Vacancy-mediated Mg diffusion on the Ti sublattice in hexagonal close-packed titanium (path: the lowest for long-range travel within one plane) was studied in DFT (PBEsol) (remark: a rival form or path lies close; this method missed its lab check), where its volume of migration, defined as +∂Em/∂p equals -1.9 Å3, its slope of migration energy vs. tensile biaxial strain in the (001) plane equals 27 meV/%, its lower limit over orientations of the slope of hopping barrier versus tensile strain, uniaxial loading along [100] equals -35 meV/% and its maximum strain derivative of the migration barrier over orientations, uniaxial stress along [100] (tensile strain positive) equals 79 meV/%.